[TASK] an O vacancy with added 2 H near the interface of amorphous ZrO2 on amorphous Al2O3, 0.1 Å into the amorphous Al2O3 from interface 1 (remark: one site in one model; a metastable level in HSE06; the same calculation in HSE06 missed its lab check): (+1/0) charge transition level above the VBM of amorphous ZrO2 = 1.98 eV